Computed values

V2W in Fd-3m / r²SCAN / volume: 14 Å³ per atom